[PBE+D3] Ga₃PAs₂ [P6₃mc], (10-10) surface, 3.4 Å film: ionization energy = 5.19 eV